Relaxed structures from a DFT study of W on Si's site at the Si core of the basal 90° Shockley partial in SiC (P63mc)

They can include metastable forms and reference structures, such as a clean host or a free molecule. Learned potentials proposed many of the starting structures, and made any amorphous part.

The defect in the dipole's cell (C448Si447W, charge +3, net moment 1 μB), relaxed in r2SCAN:
896
Lattice="19.5527 -20.1928 -1.5565 17.7566 20.1928 1.5522 0 0 12.3107" pbc="T T T"
Si 8.973 -2.385 -0.185
C 8.889 -5.504 -0.064
Si 30.426 -2.099 -0.065
C 17.582 -17.963 -0.014
Si 19.379 -17.338 -0.009
C 19.457 -15.448 -0.01
Si 15.946 -14.787 -0.011
Si 21.247 -14.823 -0.011
C 15.971 -12.902 -0.011
C 21.284 -12.921 -0.013
Si 14.207 -12.27 -0.012
Si 19.513 -12.287 -0.012
Si 24.853 -12.315 -0.02
C 14.204 -10.401 -0.013
C 19.52 -10.396 -0.011
C 24.865 -10.398 -0.014
Si 12.428 -9.787 -0.014
Si 17.741 -9.765 -0.011
Si 23.081 -9.762 -0.012
Si 28.434 -9.772 -0.016
C 12.41 -7.916 -0.019
C 17.718 -7.873 -0.01
C 23.073 -7.846 -0.009
C 28.442 -7.831 -0.009
Si 8.882 -7.351 -0.035
Si 14.169 -7.281 -0.012
Si 19.485 -7.243 -0.009
Si 24.851 -7.215 -0.011
Si 30.24 -7.222 -0.018
C 14.128 -5.405 -0.009
C 19.433 -5.352 -0.007
C 24.82 -5.288 -0.004
C 30.264 -5.289 -0.023
Si 10.643 -4.886 -0.019
Si 5.41 -4.812 -0.021
Si 15.87 -4.748 -0.006
Si 21.191 -4.711 -0.01
Si 26.604 -4.669 0.007
Si 32.095 -4.698 -0.013
C 10.652 -3.055 -0.009
C 5.491 -2.926 -0.019
C 15.771 -2.857 0.001
C 21.079 -2.813 -0.012
C 32.18 -2.786 -0.021
C 26.517 -2.695 0.033
Si 13.984 -2.254 0.003
Si 3.792 -2.238 0.011
Si 19.252 -2.198 -0.005
Si 24.567 -2.109 -0.006
C 13.784 -0.366 0.028
C 19.054 -0.313 -0.002
C 36.01 -0.303 -0.007
C 4.055 -0.345 0.071
Si 5.935 0.244 0.123
Si 11.989 0.229 0.071
Si 27.158 0.543 0.336
Si 9.405 0.205 1.201
C 8.072 -3.027 1.362
Si 25.067 0.54 1.412
C 8.968 2.096 1.413
C 20.234 -17.979 1.533
C 22.121 -15.465 1.529
C 16.808 -15.431 1.527
Si 23.922 -14.852 1.522
Si 18.589 -14.805 1.527
C 13.325 -12.882 1.528
C 18.623 -12.911 1.527
C 23.954 -12.939 1.521
Si 16.858 -12.278 1.527
Si 22.179 -12.297 1.526
C 11.548 -10.41 1.526
C 16.859 -10.397 1.527
C 22.19 -10.394 1.527
C 27.539 -10.409 1.523
Si 9.772 -9.804 1.523
Si 15.083 -9.774 1.527
Si 20.406 -9.764 1.528
Si 25.759 -9.765 1.525
C 9.764 -7.942 1.511
C 15.061 -7.893 1.526
C 20.389 -7.863 1.53
C 25.76 -7.831 1.53
Si 11.528 -7.323 1.526
Si 16.821 -7.256 1.529
Si 22.16 -7.232 1.53
Si 27.547 -7.212 1.534
C 6.256 -5.456 1.515
C 11.507 -5.463 1.529
C 16.77 -5.371 1.532
C 22.114 -5.333 1.532
C 27.553 -5.25 1.546
Si 8.03 -4.876 1.457
Si 13.239 -4.786 1.529
Si 18.52 -4.727 1.532
Si 23.878 -4.686 1.533
Si 29.404 -4.704 1.535
C 2.89 -2.871 1.541
C 13.166 -2.896 1.542
C 18.408 -2.833 1.535
C 23.764 -2.787 1.535
C 29.532 -2.78 1.535
Si 6.373 -2.357 1.526
Si 11.394 -2.31 1.526
Si 16.602 -2.216 1.542
Si 21.91 -2.175 1.533
Si 33.136 -2.173 1.527
C 21.692 -0.293 1.53
C 33.364 -0.28 1.502
Si 19.882 0.332 1.54
Si 35.177 0.342 1.526
Si 29.989 0.446 1.521
C 19.723 2.221 1.542
Si 5.185 2.797 1.544
Si 10.753 2.757 1.515
Si 16.15 2.823 1.546
Si 21.461 2.872 1.54
Si 31.879 2.912 1.543
C 5.25 4.698 1.535
C 10.688 4.66 1.531
C 16.067 4.713 1.543
C 21.395 4.75 1.545
C 31.925 4.785 1.543
Si 7.058 5.306 1.508
Si 12.469 5.314 1.539
Si 17.835 5.357 1.543
Si 28.426 5.465 1.547
C 7.078 7.23 1.527
C 12.444 7.227 1.541
C 17.798 7.251 1.543
C 23.119 7.282 1.547
C 28.426 7.322 1.542
Si 10.655 7.849 1.538
Si 16.012 7.869 1.543
Si 21.34 7.89 1.544
Si 26.65 7.921 1.547
C 10.658 9.772 1.542
C 16.007 9.765 1.544
C 21.329 9.765 1.542
C 26.643 9.777 1.538
Si 14.231 10.398 1.544
Si 19.558 10.396 1.543
Si 24.866 10.385 1.54
C 14.252 12.309 1.546
C 19.572 12.287 1.544
C 24.865 12.251 1.535
Si 16.044 12.926 1.546
Si 21.348 12.899 1.542
C 16.098 14.824 1.549
C 21.39 14.781 1.543
Si 17.898 15.448 1.549
W 27.655 -2.117 1.602
C 11.154 -0.421 1.592
C 1.345 -0.317 1.551
C 16.391 -0.331 1.559
Si 3.157 0.304 1.568
Si 14.566 0.286 1.583
C 3.354 2.195 1.551
C 14.381 2.178 1.55
C 30.096 2.305 1.556
C 24.913 2.382 1.551
Si 26.659 2.998 1.6
C 26.667 4.842 1.572
Si 23.142 5.409 1.55
C 18.007 17.346 1.555
Si 16.265 17.994 1.551
C 28.199 -0.23 1.736
C 6.745 -0.522 1.758
C 8.276 -0.526 2.471
Si 8.808 -2.356 2.905
Si 8.882 -7.338 3.045
C 8.878 -5.479 3.019
Si 10.617 -4.83 3.049
C 24.407 -0.237 3.004
C 30.822 -0.244 3.018
Si 7.944 2.719 2.971
C 7.955 4.642 3.026
C 17.578 -17.963 3.066
Si 19.374 -17.338 3.07
C 19.454 -15.447 3.067
Si 15.954 -14.777 3.067
Si 21.245 -14.822 3.066
C 15.976 -12.897 3.067
C 21.282 -12.92 3.065
Si 14.209 -12.272 3.068
Si 19.512 -12.287 3.066
Si 24.855 -12.316 3.058
C 14.206 -10.403 3.066
C 19.519 -10.396 3.067
C 24.866 -10.399 3.064
Si 12.431 -9.792 3.064
Si 17.74 -9.766 3.067
Si 23.082 -9.762 3.066
Si 28.434 -9.771 3.065
C 12.417 -7.926 3.059
C 17.718 -7.874 3.068
C 23.073 -7.846 3.068
C 28.442 -7.83 3.074
Si 14.171 -7.282 3.063
Si 19.484 -7.244 3.069
Si 24.852 -7.217 3.071
Si 30.24 -7.222 3.077
C 14.131 -5.406 3.064
C 19.431 -5.353 3.071
C 24.823 -5.29 3.071
C 30.267 -5.291 3.088
Si 5.411 -4.817 3.064
Si 15.869 -4.746 3.071
Si 21.19 -4.712 3.072
Si 26.608 -4.677 3.098
Si 32.102 -4.706 3.077
C 5.497 -2.94 3.073
C 10.574 -2.936 3.056
C 15.767 -2.853 3.078
C 21.073 -2.817 3.073
C 32.201 -2.804 3.083
C 26.527 -2.704 3.14
Si 3.787 -2.247 3.081
Si 13.975 -2.247 3.086
Si 19.25 -2.199 3.076
Si 24.605 -2.112 3.06
Si 30.464 -2.102 3.107
C 13.698 -0.365 3.14
C 3.972 -0.349 3.111
C 19.048 -0.315 3.075
C 36.003 -0.302 3.076
Si 5.768 0.241 3.146
Si 0.512 0.324 3.094
Si 17.241 0.313 3.087
Si 22.534 0.369 3.051
Si 32.587 0.372 3.054
C 6.069 2.132 3.067
C 11.662 2.12 3.086
C 17.069 2.205 3.083
C 22.353 2.248 3.081
C 32.715 2.258 3.077
C 27.529 2.371 3.144
Si 2.493 2.832 3.093
Si 13.451 2.782 3.09
Si 18.82 2.847 3.08
Si 24.064 2.936 3.1
Si 34.497 2.878 3.077
Si 29.284 3.012 3.092
C 13.377 4.682 3.081
C 18.74 4.731 3.081
C 24.031 4.8 3.099
C 29.3 4.851 3.082
Si 9.759 5.277 3.065
Si 15.156 5.335 3.083
Si 20.496 5.377 3.083
Si 31.074 5.444 3.082
Si 25.78 5.45 3.105
C 9.758 7.208 3.075
C 15.122 7.239 3.082
C 20.463 7.263 3.083
C 25.77 7.31 3.089
Si 7.979 7.857 3.069
Si 13.334 7.857 3.082
Si 18.682 7.879 3.082
Si 23.992 7.907 3.085
Si 29.311 7.925 3.082
C 13.333 9.767 3.083
C 18.672 9.765 3.082
C 23.983 9.77 3.08
Si 11.556 10.411 3.081
Si 16.899 10.398 3.083
Si 22.211 10.392 3.081
C 11.57 12.342 3.085
C 16.919 12.297 3.084
C 22.217 12.271 3.08
Si 13.372 12.944 3.084
Si 18.702 12.917 3.084
Si 23.99 12.87 3.073
C 18.755 14.808 3.087
C 13.414 14.852 3.085
Si 20.543 15.427 3.084
Si 15.232 15.463 3.087
C 15.334 17.365 3.089
Si 18.916 17.979 3.095
Si 11.818 0.22 3.187
Si 27.882 0.589 3.488
Si 8.34 0.214 4.293
C 8.057 -3.006 4.495
Si 30.003 0.547 4.489
C 8.796 2.082 4.503
C 20.232 -17.978 4.608
C 22.12 -15.464 4.604
C 16.805 -15.433 4.606
Si 23.922 -14.85 4.597
Si 18.588 -14.807 4.607
C 13.322 -12.889 4.606
C 18.623 -12.913 4.606
C 23.953 -12.938 4.597
Si 16.858 -12.278 4.607
Si 22.179 -12.297 4.603
C 11.549 -10.41 4.603
C 16.859 -10.397 4.607
C 22.19 -10.395 4.605
C 27.539 -10.41 4.6
Si 9.772 -9.806 4.598
Si 15.083 -9.772 4.605
Si 20.407 -9.763 4.606
Si 25.759 -9.763 4.604
C 9.765 -7.945 4.584
C 15.06 -7.891 4.604
C 20.39 -7.861 4.607
C 25.76 -7.832 4.608
Si 11.527 -7.321 4.589
Si 16.82 -7.256 4.607
Si 22.163 -7.229 4.609
Si 27.543 -7.199 4.617
C 6.257 -5.462 4.597
C 11.506 -5.458 4.582
C 16.769 -5.371 4.609
C 22.12 -5.327 4.609
C 27.536 -5.249 4.631
Si 8.021 -4.867 4.556
Si 13.245 -4.797 4.603
Si 18.519 -4.728 4.611
Si 23.889 -4.679 4.615
Si 29.344 -4.62 4.614
C 2.893 -2.865 4.622
C 13.18 -2.918 4.613
C 18.407 -2.834 4.614
C 23.792 -2.77 4.611
C 29.342 -2.628 4.606
Si 11.413 -2.363 4.626
Si 6.377 -2.298 4.609
Si 16.603 -2.217 4.618
Si 21.925 -2.174 4.609
Si 33.147 -2.175 4.618
C 1.36 -0.317 4.642
C 16.404 -0.331 4.625
C 21.698 -0.293 4.585
C 33.364 -0.282 4.608
Si 14.591 0.288 4.641
Si 19.882 0.333 4.606
Si 35.172 0.342 4.618
Si 25.109 0.398 4.599
C 3.369 2.189 4.635
C 14.397 2.181 4.623
C 19.72 2.221 4.618
C 24.958 2.284 4.63
C 30.14 2.388 4.62
Si 10.683 2.684 4.599
Si 5.205 2.782 4.628
Si 16.158 2.826 4.622
Si 21.456 2.871 4.618
Si 31.901 2.944 4.618
C 10.655 4.62 4.61
C 5.257 4.688 4.615
C 16.072 4.715 4.62
C 21.393 4.751 4.621
C 26.664 4.833 4.646
C 31.94 4.808 4.618
Si 7.065 5.292 4.588
Si 12.452 5.294 4.616
Si 17.838 5.358 4.62
Si 23.137 5.42 4.627
Si 28.426 5.456 4.631
C 7.08 7.222 4.604
C 12.436 7.216 4.618
C 17.8 7.252 4.621
C 23.115 7.289 4.624
C 28.426 7.316 4.622
Si 10.653 7.849 4.615
Si 16.013 7.869 4.62
Si 21.338 7.893 4.622
Si 26.651 7.919 4.625
C 10.658 9.773 4.619
C 16.008 9.766 4.621
C 21.328 9.767 4.62
C 26.643 9.775 4.615
Si 14.232 10.401 4.621
Si 19.557 10.396 4.621
Si 24.867 10.387 4.617
C 14.252 12.312 4.623
C 19.571 12.286 4.622
C 24.866 12.255 4.612
Si 16.045 12.927 4.624
Si 21.347 12.898 4.62
C 16.098 14.825 4.626
C 21.389 14.779 4.622
Si 17.898 15.449 4.627
C 18.007 17.349 4.633
Si 16.263 17.994 4.631
Si 27.398 -2.058 4.718
C 6.594 -0.402 4.688
Si 3.184 0.299 4.668
Si 26.662 2.984 4.675
C 11.023 -0.534 4.836
C 26.894 -0.237 4.797
C 9.482 -0.554 5.513
Si 8.973 -2.385 5.97
C 17.58 -17.964 6.142
Si 19.377 -17.339 6.147
C 19.456 -15.448 6.145
Si 15.943 -14.79 6.144
Si 21.247 -14.823 6.144
C 15.97 -12.904 6.144
C 21.283 -12.921 6.142
Si 14.207 -12.27 6.143
Si 19.513 -12.287 6.144
Si 24.853 -12.314 6.136
C 14.204 -10.401 6.143
C 19.52 -10.396 6.144
C 24.865 -10.399 6.142
Si 12.428 -9.787 6.141
Si 17.741 -9.765 6.144
Si 23.082 -9.76 6.144
Si 28.434 -9.771 6.14
C 12.41 -7.916 6.136
C 17.718 -7.873 6.145
C 23.074 -7.846 6.146
C 28.443 -7.834 6.148
Si 8.882 -7.351 6.12
Si 14.168 -7.281 6.143
Si 19.485 -7.243 6.146
Si 24.853 -7.208 6.149
Si 30.237 -7.216 6.14
C 8.889 -5.504 6.092
C 14.128 -5.405 6.146
C 19.432 -5.352 6.148
C 30.262 -5.289 6.136
Si 10.643 -4.886 6.136
Si 5.41 -4.812 6.134
Si 15.87 -4.748 6.149
Si 21.191 -4.711 6.148
Si 32.089 -4.696 6.145
C 10.652 -3.055 6.146
C 5.492 -2.926 6.136
C 21.078 -2.813 6.148
C 32.167 -2.785 6.14
Si 30.389 -2.114 6.137
C 24.251 -0.262 6.108
C 30.647 -0.221 6.08
Si 22.484 0.359 6.135
Si 32.514 0.379 6.127
C 11.688 2.122 6.142
Si 7.955 2.722 6.09
C 7.958 4.645 6.125
Si 9.76 5.28 6.145
Si 7.979 7.857 6.147
C 24.827 -5.287 6.153
Si 26.613 -4.634 6.192
C 15.77 -2.857 6.156
Si 13.984 -2.253 6.158
Si 3.793 -2.238 6.166
Si 19.253 -2.198 6.152
Si 24.634 -2.123 6.174
C 13.784 -0.366 6.183
C 4.055 -0.345 6.226
C 19.054 -0.313 6.154
C 36.009 -0.304 6.152
Si 11.989 0.229 6.226
Si 0.506 0.325 6.169
Si 17.234 0.313 6.167
C 6.1 2.141 6.184
C 17.067 2.204 6.163
C 22.347 2.247 6.153
C 32.7 2.258 6.155
C 27.515 2.355 6.223
Si 2.49 2.835 6.167
Si 13.464 2.794 6.153
Si 18.82 2.844 6.16
Si 24.061 2.94 6.153
Si 34.49 2.874 6.158
Si 29.271 2.959 6.176
C 13.382 4.688 6.156
C 18.74 4.729 6.16
C 24.029 4.801 6.159
C 29.294 4.821 6.167
Si 15.159 5.338 6.157
Si 20.497 5.376 6.161
Si 25.78 5.449 6.179
Si 31.066 5.432 6.16
C 9.759 7.21 6.152
C 15.124 7.24 6.158
C 20.463 7.262 6.161
C 25.77 7.309 6.166
Si 13.335 7.856 6.156
Si 18.682 7.879 6.16
Si 23.992 7.907 6.163
Si 29.311 7.926 6.159
C 13.334 9.765 6.158
C 18.672 9.765 6.16
C 23.983 9.77 6.157
Si 11.558 10.407 6.16
Si 16.899 10.397 6.161
Si 22.21 10.391 6.159
C 11.576 12.331 6.164
C 16.919 12.298 6.162
C 22.217 12.27 6.158
Si 13.374 12.942 6.165
Si 18.702 12.917 6.162
Si 23.991 12.867 6.153
C 13.42 14.847 6.169
C 18.755 14.809 6.164
Si 20.543 15.43 6.163
Si 15.234 15.462 6.167
C 15.342 17.363 6.171
Si 18.918 17.98 6.175
C 26.562 -2.693 6.255
Si 5.935 0.244 6.279
Si 27.18 0.552 6.519
Si 9.405 0.204 7.356
C 8.072 -3.027 7.517
Si 8.03 -4.876 7.612
Si 25.057 0.54 7.579
C 8.968 2.096 7.568
C 20.233 -17.979 7.688
C 22.121 -15.465 7.684
C 16.807 -15.431 7.682
Si 23.922 -14.852 7.677
Si 18.588 -14.805 7.682
C 13.325 -12.882 7.683
C 18.623 -12.912 7.682
C 23.954 -12.939 7.677
Si 16.858 -12.278 7.682
Si 22.179 -12.297 7.681
C 11.548 -10.41 7.681
C 16.859 -10.398 7.682
C 22.19 -10.395 7.682
C 27.539 -10.41 7.678
Si 9.772 -9.805 7.679
Si 15.083 -9.774 7.682
Si 20.406 -9.764 7.683
Si 25.759 -9.762 7.68
C 9.764 -7.942 7.666
C 15.061 -7.893 7.681
C 20.389 -7.862 7.685
C 25.761 -7.834 7.685
Si 11.528 -7.323 7.681
Si 16.82 -7.256 7.684
Si 22.162 -7.231 7.685
Si 27.547 -7.2 7.69
C 6.257 -5.456 7.671
C 11.507 -5.464 7.684
C 16.769 -5.371 7.687
C 22.115 -5.332 7.687
C 27.557 -5.272 7.702
Si 13.239 -4.786 7.685
Si 18.519 -4.728 7.687
Si 23.883 -4.684 7.689
Si 29.385 -4.666 7.688
C 2.891 -2.871 7.697
C 13.165 -2.896 7.697
C 18.407 -2.834 7.69
C 23.771 -2.785 7.69
C 29.454 -2.761 7.689
Si 6.374 -2.357 7.681
Si 11.394 -2.31 7.681
Si 16.602 -2.216 7.697
Si 21.926 -2.177 7.689
Si 33.125 -2.176 7.683
C 11.154 -0.421 7.748
C 1.345 -0.317 7.707
C 16.39 -0.331 7.714
C 21.694 -0.294 7.685
C 33.355 -0.282 7.661
Si 3.157 0.304 7.723
Si 14.566 0.286 7.739
Si 19.884 0.331 7.695
Si 35.17 0.342 7.683
Si 29.933 0.408 7.669
C 3.354 2.194 7.706
C 14.381 2.178 7.706
C 19.724 2.221 7.698
C 30.085 2.29 7.71
C 24.915 2.381 7.708
Si 5.185 2.797 7.7
Si 10.753 2.757 7.671
Si 16.15 2.823 7.701
Si 21.462 2.871 7.696
Si 31.865 2.904 7.697
C 5.25 4.698 7.691
C 10.688 4.66 7.686
C 16.067 4.713 7.698
C 21.396 4.75 7.7
C 26.666 4.847 7.727
C 31.922 4.781 7.698
Si 7.058 5.306 7.664
Si 12.469 5.314 7.695
Si 17.835 5.357 7.698
Si 23.143 5.408 7.706
Si 28.427 5.466 7.702
C 7.078 7.23 7.682
C 12.444 7.227 7.696
C 17.798 7.251 7.699
C 23.119 7.282 7.702
C 28.426 7.323 7.697
Si 10.655 7.849 7.693
Si 16.012 7.869 7.698
Si 21.34 7.89 7.7
Si 26.65 7.92 7.703
C 10.658 9.772 7.697
C 16.007 9.765 7.699
C 21.329 9.765 7.698
C 26.643 9.776 7.693
Si 14.231 10.398 7.7
Si 19.558 10.396 7.699
Si 24.866 10.385 7.695
C 14.252 12.309 7.703
C 19.572 12.287 7.7
C 24.865 12.251 7.69
Si 16.044 12.926 7.702
Si 21.349 12.899 7.697
C 16.098 14.823 7.705
C 21.39 14.781 7.698
Si 17.897 15.448 7.705
C 18.008 17.346 7.712
Si 16.264 17.993 7.71
Si 27.663 -2.104 7.758
Si 26.662 3.004 7.754
C 6.745 -0.522 7.913
C 28.154 -0.244 7.872
C 8.277 -0.526 8.627
Si 8.808 -2.356 9.06
Si 7.944 2.719 9.127
C 17.577 -17.963 9.22
Si 19.374 -17.337 9.224
C 19.454 -15.447 9.222
Si 15.954 -14.776 9.222
Si 21.245 -14.822 9.221
C 15.976 -12.896 9.222
C 21.282 -12.92 9.22
Si 14.21 -12.272 9.223
Si 19.512 -12.287 9.221
Si 24.855 -12.316 9.213
C 14.206 -10.403 9.222
C 19.519 -10.396 9.222
C 24.866 -10.4 9.219
Si 12.431 -9.792 9.219
Si 17.74 -9.766 9.222
Si 23.082 -9.761 9.221
Si 28.434 -9.77 9.219
C 12.417 -7.926 9.214
C 17.717 -7.874 9.223
C 23.075 -7.846 9.223
C 28.443 -7.833 9.228
Si 8.882 -7.338 9.2
Si 14.171 -7.282 9.218
Si 19.484 -7.244 9.224
Si 24.854 -7.209 9.222
Si 30.237 -7.216 9.23
C 8.878 -5.479 9.175
C 14.131 -5.406 9.22
C 19.431 -5.353 9.226
C 24.829 -5.291 9.224
C 30.263 -5.29 9.24
Si 5.411 -4.818 9.22
Si 10.617 -4.83 9.204
Si 15.869 -4.746 9.226
Si 21.189 -4.712 9.224
Si 32.093 -4.703 9.229
Si 26.615 -4.635 9.223
C 5.497 -2.94 9.228
C 10.574 -2.936 9.211
C 15.767 -2.853 9.233
C 21.072 -2.818 9.223
C 32.183 -2.8 9.234
C 26.569 -2.696 9.222
Si 3.788 -2.247 9.236
Si 13.975 -2.247 9.241
Si 19.25 -2.2 9.229
Si 24.669 -2.126 9.195
Si 30.419 -2.119 9.217
C 19.046 -0.315 9.229
C 30.8 -0.25 9.17
C 36.002 -0.302 9.23
C 24.406 -0.243 9.158
Si 0.512 0.323 9.249
Si 17.24 0.313 9.241
Si 22.535 0.365 9.206
Si 32.568 0.374 9.208
C 6.069 2.132 9.223
C 11.662 2.12 9.242
C 17.069 2.205 9.238
C 22.354 2.247 9.237
C 32.71 2.258 9.231
Si 2.493 2.832 9.248
Si 13.451 2.782 9.245
Si 18.82 2.847 9.234
Si 34.493 2.878 9.231
Si 29.282 3.008 9.243
C 7.955 4.642 9.181
C 13.377 4.681 9.236
C 18.74 4.731 9.236
C 29.3 4.851 9.237
Si 9.759 5.277 9.22
Si 15.155 5.335 9.238
Si 20.497 5.377 9.238
Si 31.073 5.443 9.236
C 9.758 7.208 9.23
C 15.122 7.239 9.237
C 20.463 7.263 9.238
C 25.77 7.31 9.246
Si 7.979 7.857 9.225
Si 13.333 7.857 9.237
Si 18.682 7.879 9.237
Si 23.992 7.907 9.241
Si 29.311 7.924 9.237
C 13.332 9.767 9.238
C 18.672 9.765 9.237
C 23.983 9.77 9.235
Si 11.555 10.413 9.237
Si 16.9 10.397 9.238
Si 22.211 10.392 9.236
C 11.569 12.343 9.241
C 16.92 12.297 9.24
C 22.217 12.27 9.235
Si 13.37 12.945 9.24
Si 18.702 12.917 9.24
Si 23.99 12.869 9.229
C 18.755 14.808 9.242
C 13.413 14.851 9.241
Si 20.543 15.427 9.24
Si 15.228 15.464 9.243
C 15.33 17.366 9.244
C 13.698 -0.365 9.295
C 3.973 -0.35 9.266
Si 5.768 0.241 9.302
Si 11.818 0.22 9.343
C 27.528 2.376 9.3
Si 24.065 2.937 9.258
C 24.031 4.8 9.255
Si 25.78 5.45 9.262
Si 18.916 17.979 9.25
Si 27.868 0.578 9.578
Si 8.34 0.214 10.448
Si 29.985 0.551 10.636
C 9.765 -7.945 10.739
Si 11.527 -7.321 10.744
C 11.506 -5.458 10.737
Si 8.021 -4.867 10.711
C 8.058 -3.006 10.651
C 23.791 -2.772 10.743
C 21.693 -0.293 10.738
Si 25.103 0.397 10.745
C 8.796 2.082 10.658
Si 7.065 5.292 10.743
C 20.232 -17.977 10.762
C 22.12 -15.463 10.759
C 16.806 -15.432 10.761
Si 23.922 -14.85 10.752
Si 18.589 -14.806 10.762
C 13.322 -12.888 10.762
C 18.623 -12.912 10.761
C 23.953 -12.938 10.752
Si 16.858 -12.277 10.762
Si 22.179 -12.297 10.758
C 11.549 -10.41 10.758
C 16.859 -10.397 10.762
C 22.19 -10.395 10.76
C 27.539 -10.41 10.755
Si 9.772 -9.805 10.753
Si 15.083 -9.772 10.76
Si 20.407 -9.763 10.761
Si 25.759 -9.763 10.758
C 15.06 -7.89 10.759
C 20.39 -7.861 10.762
C 25.759 -7.832 10.763
Si 16.82 -7.256 10.762
Si 22.163 -7.229 10.761
Si 27.543 -7.198 10.764
C 6.257 -5.462 10.752
C 16.769 -5.371 10.765
C 22.12 -5.328 10.763
C 27.535 -5.248 10.775
Si 13.245 -4.797 10.759
Si 18.519 -4.728 10.765
Si 23.889 -4.679 10.755
Si 29.343 -4.619 10.761
C 2.893 -2.865 10.777
C 13.18 -2.918 10.769
C 18.407 -2.834 10.768
C 29.339 -2.631 10.762
Si 11.413 -2.363 10.781
Si 6.377 -2.298 10.764
Si 16.603 -2.217 10.772
Si 21.924 -2.174 10.754
Si 33.144 -2.175 10.755
Si 27.392 -2.062 10.784
C 6.594 -0.402 10.843
C 1.36 -0.317 10.796
C 16.404 -0.331 10.779
C 33.358 -0.282 10.758
Si 3.184 0.299 10.823
Si 14.591 0.288 10.796
Si 19.881 0.332 10.759
Si 35.171 0.343 10.77
C 3.369 2.189 10.79
C 14.397 2.181 10.779
C 19.719 2.221 10.773
C 24.959 2.284 10.788
C 30.142 2.39 10.775
Si 10.683 2.684 10.754
Si 5.206 2.782 10.783
Si 16.158 2.826 10.776
Si 21.455 2.871 10.773
Si 31.901 2.946 10.772
Si 26.666 2.979 10.825
C 10.655 4.62 10.766
C 5.257 4.688 10.771
C 16.072 4.715 10.775
C 21.393 4.751 10.776
C 26.665 4.83 10.805
C 31.941 4.809 10.774
Si 12.452 5.294 10.772
Si 17.837 5.358 10.775
Si 23.137 5.42 10.782
Si 28.427 5.455 10.785
C 7.08 7.222 10.76
C 12.436 7.216 10.773
C 17.799 7.252 10.776
C 23.115 7.29 10.779
C 28.426 7.316 10.778
Si 10.653 7.85 10.77
Si 16.013 7.869 10.775
Si 21.338 7.893 10.777
Si 26.651 7.919 10.781
C 10.658 9.772 10.774
C 16.007 9.766 10.776
C 21.328 9.767 10.775
C 26.643 9.775 10.771
Si 14.232 10.401 10.776
Si 19.557 10.396 10.776
Si 24.868 10.387 10.772
C 14.252 12.311 10.778
C 19.572 12.286 10.778
C 24.866 12.255 10.767
Si 16.044 12.927 10.778
Si 21.348 12.898 10.775
C 16.097 14.825 10.78
C 21.389 14.779 10.777
Si 17.897 15.449 10.781
C 18.006 17.349 10.788
Si 16.261 17.994 10.784
C 26.896 -0.236 10.927
C 11.024 -0.534 10.991
C 9.482 -0.554 11.668
C 30.646 -0.213 12.238
Si 7.955 2.722 12.246
C 24.24 -0.258 12.259
Si 0.507 0.325 12.322
Si 17.234 0.313 12.322
Si 22.476 0.361 12.286
Si 32.526 0.384 12.28
C 6.1 2.141 12.339
C 11.688 2.122 12.297
C 17.067 2.204 12.318
C 22.345 2.247 12.308
C 32.704 2.261 12.31
Si 2.49 2.835 12.322
Si 13.464 2.794 12.309
Si 18.819 2.844 12.315
Si 24.059 2.941 12.309
Si 34.494 2.876 12.313
Si 29.278 2.962 12.326
C 7.958 4.645 12.281
C 13.382 4.688 12.311
C 18.74 4.729 12.315
C 24.028 4.801 12.314
C 29.294 4.822 12.323
Si 9.76 5.28 12.3
Si 15.159 5.338 12.312
Si 20.496 5.376 12.316
Si 25.78 5.447 12.335
Si 31.068 5.434 12.314
C 9.759 7.21 12.307
C 15.124 7.24 12.314
C 20.463 7.262 12.316
C 25.77 7.308 12.322
Si 7.978 7.857 12.302
Si 13.335 7.856 12.311
Si 18.682 7.879 12.315
Si 23.992 7.907 12.318
Si 29.311 7.925 12.314
C 13.334 9.765 12.313
C 18.672 9.765 12.315
C 23.984 9.77 12.312
Si 11.557 10.407 12.313
Si 16.899 10.398 12.316
Si 22.211 10.391 12.314
C 11.575 12.332 12.318
C 16.919 12.298 12.317
C 22.217 12.27 12.313
Si 13.374 12.942 12.318
Si 18.702 12.917 12.317
Si 23.991 12.867 12.308
C 13.42 14.847 12.321
C 18.755 14.809 12.319
Si 20.543 15.43 12.318
Si 15.233 15.462 12.32
C 15.34 17.364 12.323
Si 18.918 17.98 12.33
C 27.525 2.349 12.383
